DFT results

With transition-state theory on ωB97M-V//r²SCAN+rVV10 with a CCSD(T) cluster correction, we obtain for the etch step (*O)3SiF + H2O(g) → (*O)2SiF(OH) + *OH (H2O breaking the Si-O back bond) on amorphous SiO2 with 4.1 OH per nm² (at a site where one Si atom starts bonded to F at 1.58, O at 1.60, O at 1.61, O at 1.64 Å, 1.45 nm² cell) (remark: r2SCAN+rVV10 missed its lab check on barriers; a higher saddle may lie on the way; one patch of a glass that a learned potential made; one site of one small amorphous model; the reference surface relaxed to a lower form; the surface is metastable, as it has a lower form) a log10 of the pseudo-first-order rate constant in s⁻¹ per free site, from the gas at 1 Torr and 25 °C of -13.8, a log10 of the pseudo-first-order rate constant in s⁻¹ per free site, from the gas at 1 Torr and 250 °C of -7.3, a log10 of the pseudo-first-order rate constant in s⁻¹ per free site, from the gas at 1 Torr and 600 °C of -3.8, a log10 k_ads→TS (s⁻¹) at 25 °C, adsorbed state as reactant of -12.2, a log10 k_ads→TS (s⁻¹) at 250 °C, adsorbed state as reactant of -1.9 and a log10 k_ads→TS (s⁻¹) at 600 °C, adsorbed state as reactant of 3.6.
Calculations on the reaction SiH3Cl(g) → SiH2Cl* + H* (dissociative adsorption; SiH2Cl goes to the Si rest atom and H to the Si adatom) at an adatom and the nearest rest atom (bare Si and bare Si) on clean Si(111)-2×2 with adatoms (1.54 nm² supercell) with transition-state theory on r²SCAN+rVV10 (remark: this method missed its lab check on barriers) yield a log_10 r for barrier crossing from the gas phase (r in s⁻¹ per unoccupied site, p = 1 Torr, T = 400 °C) of 0.4, a log_10 r for barrier crossing from the gas phase (r in s⁻¹ per unoccupied site, p = 1 Torr, T = 600 °C) of 0.8, a log_10 r for barrier crossing from the gas phase (r in s⁻¹ per unoccupied site, p = 1 Torr, T = 800 °C) of 1.1, a log_10 r for barrier crossing from the gas phase (r in s⁻¹ per unoccupied site, p = 1 Torr, T = 1000 °C) of 1.3, a log10 surface reaction rate constant (s⁻¹, from the adsorbed state, 400 °C) of 7.6 and a log10 surface reaction rate constant (s⁻¹, from the adsorbed state, 600 °C) of 8.4.
Calculations on the reaction SiH4(g) + H* → SiH3* + H2(g) (exchange with a surface group; the two bonds swap partners) at a surface Ge atom next to Ge on H-passivated Si(001)-(2×1) (2.36 nm² surface cell) with transition-state theory on ωB97M-V//r²SCAN+rVV10 with a CCSD(T) cluster correction (remark: not checked against measurements) yield a lg(r/s⁻¹) per free surface site, gas → TS, 1 Torr, 400 °C of -15.2, a lg(r/s⁻¹) per free surface site, gas → TS, 1 Torr, 600 °C of -10.8, a lg(r/s⁻¹) per free surface site, gas → TS, 1 Torr, 800 °C of -8.0, a lg(r/s⁻¹) per free surface site, gas → TS, 1 Torr, 1000 °C of -6.1 and a log10 k_ads→TS (k in s⁻¹) at 400 °C of -8.1.
With transition-state theory on RPBE//r²SCAN+rVV10, we obtain for the etch step CF3I(g) → CF3 (on 1 O and 1 Ti) + I (on 1 Ti) (CF3I breaking its C-I bond) on TiO2 termination of the clean tetragonal SrTiO3(001) surface (1.21 nm² surface cell) (remark: not checked against measurements) a log10 of the pseudo-first-order rate constant in s⁻¹ per free site, from the gas at 1 Torr and 25 °C of -40.0, a log10 of the pseudo-first-order rate constant in s⁻¹ per free site, from the gas at 1 Torr and 250 °C of -22.4 and a log10 of the pseudo-first-order rate constant in s⁻¹ per free site, from the gas at 1 Torr and 600 °C of -12.9.
Calculations on the reaction C2H2(g) → C2H2* (addition to dangling bonds; one C atom bonds to each site) at the two atoms of one dimer (bare Ge and bare Ge) on otherwise H-terminated Ge(001)-(2×1) (2.56 nm² surface cell) with transition-state theory on RPBE//r²SCAN+rVV10 (remark: r2SCAN+rVV10 missed its lab check on barriers) yield a lg(r/s⁻¹) per free surface site, gas → TS, 1 Torr, 300 °C of 0.9, a lg(r/s⁻¹) per free surface site, gas → TS, 1 Torr, 400 °C of 1.2 and a lg(r/s⁻¹) per free surface site, gas → TS, 1 Torr, 500 °C of 1.5.
Calculations on the reaction PH3(g) + CH3* → PH2* + CH4(g) (exchange with a surface group; the molecule's H atom bonds to the surface group's C atom, and the rest of the molecule stays on the surface) at a surface Ga atom on otherwise clean (110)-oriented GaAs surface (neighbouring As capped by H, 1.35 nm² simulation cell) with transition-state theory on rev-vdW-DF2//r²SCAN+rVV10 (remark: not checked against measurements) yield a lg(r/s⁻¹) per free surface site, gas → TS, 1 Torr, 400 °C of -1.7, a lg(r/s⁻¹) per free surface site, gas → TS, 1 Torr, 550 °C of -1.0, a lg(r/s⁻¹) per free surface site, gas → TS, 1 Torr, 700 °C of -0.5, a log10 k_ads→TS (k in s⁻¹) at 400 °C of 3.8, a log10 k_ads→TS (k in s⁻¹) at 550 °C of 5.2 and a log10 k_ads→TS (k in s⁻¹) at 700 °C of 6.3.
Calculations on the reaction Si2H6(g) + H* → SiH3* + SiH4(g) (exchange with a surface group; the molecule's Si atom gives one of its own H atoms to the leaving group, and takes the surface's) at a surface Si atom on H-covered Si(001)-2×1, with one C atom just under the site (2.36 nm² surface cell) with transition-state theory on HSE06-D3(BJ)//r²SCAN+rVV10 (remark: not checked against measurements) yield a lg(r/s⁻¹) per free surface site, gas → TS, 1 Torr, 400 °C of -8.6, a lg(r/s⁻¹) per free surface site, gas → TS, 1 Torr, 600 °C of -6.0, a lg(r/s⁻¹) per free surface site, gas → TS, 1 Torr, 800 °C of -4.3, a lg(r/s⁻¹) per free surface site, gas → TS, 1 Torr, 1000 °C of -3.1, a log10 k_ads→TS (k in s⁻¹) at 400 °C of -1.6 and a log10 k_ads→TS (k in s⁻¹) at 600 °C of 1.6.
With transition-state theory on HSE06-D3(BJ)//r²SCAN+rVV10, we obtain for the etch step (*N)2SiF2 + H2O(g) → (*N)SiF2(OH) + *NH (H2O breaking the Si-N back bond; once the site has reacted with 1 HF; the site also has a dative bond to *NH2) on β-Si3N4(0001) with a mixed termination of 6.0 OH nm⁻² and 6.0 NH nm⁻² (1.50 nm² surface cell) (remark: r2SCAN+rVV10 missed its lab check on barriers; the surface is metastable, as it has a lower form) a common logarithm of the rate in s⁻¹ per empty site for crossing the barrier from the gas at 1 Torr and 250 °C of -2.0, a common logarithm of the rate in s⁻¹ per empty site for crossing the barrier from the gas at 1 Torr and 600 °C of -0.6, a log10 of the elementary-step rate constant in s⁻¹ from the adsorbed state at T = 25 °C of -5.6, a log10 of the elementary-step rate constant in s⁻¹ from the adsorbed state at T = 250 °C of 1.9 and a log10 of the elementary-step rate constant in s⁻¹ from the adsorbed state at T = 600 °C of 5.9.